Computed values

At the LAK on r²SCAN geometries level, an In atom (bonded to 5 O; to 6 O without the defect; 3.84 Å from the defect) at interstitial H (charge -1; as H on metal; nearest metals Ga at 1.5 Å, Ga at 2.5 Å, Zn at 2.8 Å, Ga at 3.3 Å and Ga at 3.4 Å) in underdense amorphous InGaZnO4 of density 5.53 g/cm³ (remark: such values missed their lab check, which had only other elements; a learned potential made the glass; usually not the lowest form at this charge; includes a lasting rearrangement of the glass) shows a nuclear quadrupole interaction constant C_Q(¹¹⁵In) of 291 MHz. At the LAK on r²SCAN geometries level, an In atom (bonded to 5 O; to 6 O without the defect; 2.61 Å from the defect) at an O vacancy holding two H (charge 0; as two H on metals; the missing O was bonded to 3 In and 1 Zn; nearest metals In at 1.9 Å, In at 2.5 Å, In at 2.5 Å, Zn at 2.6 Å and In at 3.6 Å) in In-Ga-Zn oxide (amorphous, 5:1:3 metal atomic ratio) (remark: such values missed their lab check, which had only other elements; a learned potential made the glass) shows a nuclear quadrupole interaction constant C_Q(¹¹⁵In) of -271 MHz. At the LAK on r²SCAN geometries level, an In atom (bonded to 5 O; 3.69 Å from the defect) at an O vacancy holding one H (charge -1; as H on metal; the missing O was bonded to 2 In and 2 Zn; nearest metals Ga at 1.6 Å, In at 1.6 Å, Zn at 2.1 Å, Ga at 3.2 Å and Zn at 3.4 Å) in In-Ga-Zn oxide (amorphous, 3:1:1 metal atomic ratio) (remark: such values missed their lab check, which had only other elements; a learned potential made the glass; it may ionize in a larger cell; metals trap two of the electrons, and in HSE06 such forms are almost never as stable as charge +1) shows a nuclear quadrupole interaction constant C_Q(¹¹⁵In) of -229 MHz. According to HSE06 on r²SCAN geometries, an In atom (bonded to 6 O; 2.78 Å from the defect) at interstitial H (charge +1; as a hydroxyl; nearest metals In at 2.5 Å, In at 2.7 Å, In at 2.8 Å, Zn at 2.8 Å and In at 2.9 Å) in In-Ga-Zn oxide (amorphous, 2:1:2 metal atomic ratio) (remark: such values missed their lab check, which had only other elements; a learned potential made the glass; includes a lasting rearrangement of the glass) has a nuclear quadrupole interaction constant C_Q(¹¹⁵In) of 333 MHz. At the r²SCAN level, an In atom (bonded to 5 O; 2.66 Å from the defect) at interstitial H (charge -1; as a hydroxyl; nearest metals Zn at 2.5 Å, In at 2.7 Å, In at 2.8 Å, Ga at 2.9 Å and Zn at 2.9 Å) in In-Ga-Zn oxide (amorphous, 2:2:1 metal atomic ratio) (remark: such values missed their lab check, which had only other elements; a learned potential made the glass; it may ionize in a larger cell; metals trap two of the electrons, and in HSE06 such forms are almost never as stable as charge +1; includes a lasting rearrangement of the glass) shows a nuclear quadrupole interaction constant C_Q(¹¹⁵In) of -161 MHz and an EFG asymmetry parameter η of 0.51. According to HSE06 on r²SCAN geometries, an In atom (bonded to 6 O at 2.09 to 2.25 Å) in In-Ga-Zn oxide (amorphous, 10:1:1 metal atomic ratio) (melt-quench model no. 2, without defects) (remark: such values missed their lab check, which had only other elements; a learned potential made the glass) has a nuclear quadrupole interaction constant C_Q(¹¹⁵In) of 142 MHz. According to HSE06 on r²SCAN geometries, an In atom (with a share of the trapped electrons; neighbours O at 2.08, 2.17, 2.22 and 2.25 Å; nearest metal In at 3.04 Å; 1.56 Å from the defect) at an O vacancy (charge 0; the missing O was bonded to 4 In; nearest metals In at 1.6 Å, In at 1.8 Å, In at 2.4 Å, In at 2.5 Å and In at 3.7 Å) in amorphous In2O3 (remark: such values missed their lab check, which had only other elements; a learned potential made the glass) has a nuclear quadrupole interaction constant C_Q(¹¹⁵In) of -178 MHz and an EFG asymmetry parameter η of 0.20. According to r²SCAN, an In atom (bonded to 5 O; 2.71 Å from the defect) at interstitial H (charge +1; as a hydroxyl; nearest metals In at 2.5 Å, In at 2.7 Å, In at 2.7 Å, In at 2.9 Å and Ga at 2.9 Å) in In-Ga-Zn oxide (amorphous, 3:2:1 metal atomic ratio) (remark: such values missed their lab check, which had only other elements; a learned potential made the glass) has a nuclear quadrupole interaction constant C_Q(¹¹⁵In) of 200 MHz and an EFG asymmetry parameter η of 0.07. At the r²SCAN level, an In atom (neighbours O at 2.00, 2.11, 2.20 and 2.23 Å; H at 1.84 Å; nearest metal Zn at 3.17 Å; 1.84 Å from the defect) at an O vacancy holding two H (charge +2; as one H on metal and a hydroxyl; the missing O was bonded to 4 In; nearest metals In at 1.9 Å, In at 2.2 Å, In at 2.3 Å, In at 2.3 Å and Zn at 3.5 Å) in amorphous In-Zn mixed oxide with a molar In-to-Zn ratio of 1:1 (remark: such values missed their lab check, which had only other elements; a learned potential made the glass) shows a nuclear quadrupole interaction constant C_Q(¹¹⁵In) of -193 MHz and an EFG asymmetry parameter η of 0.33. According to HSE06 on r²SCAN geometries, an In atom (bonded to 5 O; 3.14 Å from the defect) at an O vacancy holding two H (charge +2; as one H on metal and a hydroxyl; the missing O was bonded to 3 In; nearest metals In at 1.9 Å, In at 2.1 Å, In at 2.3 Å, In at 3.1 Å and Ga at 3.3 Å) in In-Ga-Zn oxide (amorphous, 2:1:1 metal atomic ratio) (remark: such values missed their lab check, which had only other elements; a learned potential made the glass) has a nuclear quadrupole interaction constant C_Q(¹¹⁵In) of -134 MHz. According to r²SCAN, an In atom (bonded to 5 O at 2.04 to 2.25 Å) in amorphous In-Ga-Zn oxide (In:Ga:Zn = 2:3:1) (defect-free, quenched sample 2) (remark: such values missed their lab check, which had only other elements; a learned potential made the glass) has a nuclear quadrupole interaction constant C_Q(¹¹⁵In) of 156 MHz and an EFG asymmetry parameter η of 0.59. At the r²SCAN level, an In atom (bonded to 6 O; 3.28 Å from the defect) at an O vacancy (charge +2; the missing O was bonded to 2 In and 1 Ga; nearest metals In at 2.2 Å, In at 2.5 Å, Ga at 3.0 Å, Ga at 3.1 Å and In at 3.3 Å) in In-Ga-Zn oxide (amorphous, 3:1:2 metal atomic ratio) (remark: such values missed their lab check, which had only other elements; a learned potential made the glass; includes a lasting rearrangement of the glass) shows a nuclear quadrupole interaction constant C_Q(¹¹⁵In) of 252 MHz and an EFG asymmetry parameter η of 0.72. At the LAK on r²SCAN geometries level, an In atom (bonded to 6 O; 3.26 Å from the defect) at an O vacancy (charge +2; the missing O was bonded to 2 In and 1 Ga; nearest metals In at 2.1 Å, Ga at 2.5 Å, In at 2.6 Å, In at 3.2 Å and In at 3.3 Å) in amorphous In-Ga mixed oxide with a molar In-to-Ga ratio of 1:1 (remark: such values missed their lab check, which had only other elements; a learned potential made the glass; includes a lasting rearrangement of the glass) shows a nuclear quadrupole interaction constant C_Q(¹¹⁵In) of 203 MHz. At the HSE06 on r²SCAN geometries level, an In atom (bonded to 6 O; 2.62 Å from the defect) at interstitial H (charge -1; as a hydroxyl; nearest metals Zn at 2.3 Å, In at 2.5 Å, In at 2.6 Å, In at 2.6 Å and In at 2.8 Å) in In-Ga-Zn oxide (amorphous, 4:1:1 metal atomic ratio) (remark: such values missed their lab check, which had only other elements; a learned potential made the glass; it may ionize in a larger cell; metals trap two of the electrons, and in HSE06 such forms are almost never as stable as charge +1; the sign means little, as η is near 1) shows a nuclear quadrupole interaction constant C_Q(¹¹⁵In) of -126 MHz. According to r²SCAN, an In atom (bonded to 4 O; to 6 O without the defect; 2.39 Å from the defect) at an O vacancy (charge +2; the missing O was bonded to 3 In and 1 Ga; nearest metals In at 2.4 Å, In at 2.4 Å, In at 2.7 Å, Ga at 3.0 Å and Ga at 3.5 Å) in amorphous In-Ga oxide (In:Ga = 3:1) (remark: such values missed their lab check, which had only other elements; a learned potential made the glass; includes a lasting rearrangement of the glass; the sign means little, as η is near 1) has a nuclear quadrupole interaction constant C_Q(¹¹⁵In) of -321 MHz and an EFG asymmetry parameter η of 0.99. According to HSE06 on r²SCAN geometries, an In atom (bonded to 6 O; 3.97 Å from the defect) at an O vacancy holding two H (charge 0; as two H on metals; the missing O was bonded to 3 In and 1 Zn; nearest metals Zn at 2.1 Å, In at 2.2 Å, In at 2.3 Å, In at 2.5 Å and Zn at 3.1 Å) in In-Ga-Zn oxide (amorphous, 4:2:3 metal atomic ratio) (remark: such values missed their lab check, which had only other elements; a learned potential made the glass) has a nuclear quadrupole interaction constant C_Q(¹¹⁵In) of -121 MHz. At the r²SCAN level, an In atom (bonded to 5 O at 2.03 to 2.18 Å) in In-Ga-Zn oxide (amorphous, 5:1:6 metal atomic ratio) (melt-quench model no. 4, without defects) (remark: such values missed their lab check, which had only other elements; a learned potential made the glass) shows a nuclear quadrupole interaction constant C_Q(¹¹⁵In) of 114 MHz and an EFG asymmetry parameter η of 0.79. At the HSE06 on r²SCAN geometries level, an In atom (bonded to 5 O; 3.65 Å from the defect) at an O vacancy holding two H (charge 0; as two H on metals; the missing O was bonded to 1 In, 1 Ga and 2 Zn; nearest metals Ga at 1.9 Å, Zn at 2.1 Å, Zn at 2.1 Å, In at 2.4 Å and Zn at 3.3 Å) in In-Ga-Zn oxide (amorphous, 2:1:3 metal atomic ratio) (remark: such values missed their lab check, which had only other elements; a learned potential made the glass; the sign means little, as η is near 1) shows a nuclear quadrupole interaction constant C_Q(¹¹⁵In) of 166 MHz. According to LAK on r²SCAN geometries, an In atom (bonded to 5 O; 3.35 Å from the defect) at interstitial H (charge -1; as H on metal; nearest metals Ga at 1.5 Å, Ga at 2.8 Å, Ga at 3.1 Å, Ga at 3.3 Å and In at 3.4 Å) in amorphous In-Ga mixed oxide with a molar In-to-Ga ratio of 1:5 (remark: such values missed their lab check, which had only other elements; a learned potential made the glass; usually not the lowest form at this charge) has a nuclear quadrupole interaction constant C_Q(¹¹⁵In) of -304 MHz. At the r²SCAN level, an In atom (bonded to 5 O; 2.94 Å from the defect) at an O vacancy (charge 0; the missing O was bonded to 1 Ga and 3 Zn; nearest metals Ga at 1.4 Å, Zn at 1.7 Å, Zn at 2.0 Å, Zn at 2.2 Å and In at 2.9 Å) in In-Ga-Zn oxide (amorphous, 1:1:2 metal atomic ratio) (remark: such values missed their lab check, which had only other elements; a learned potential made the glass) shows a nuclear quadrupole interaction constant C_Q(¹¹⁵In) of 281 MHz and an EFG asymmetry parameter η of 0.29. At the HSE06 on r²SCAN geometries level, an In atom (bonded to 6 O; 3.96 Å from the defect) at interstitial H (charge +1; as a hydroxyl; nearest metals In at 2.6 Å, Zn at 2.6 Å, In at 2.7 Å, In at 3.1 Å and In at 3.2 Å) in amorphous In-Zn mixed oxide with a molar In-to-Zn ratio of 2:1 (remark: such values missed their lab check, which had only other elements; a learned potential made the glass; includes a lasting rearrangement of the glass) shows a nuclear quadrupole interaction constant C_Q(¹¹⁵In) of -252 MHz.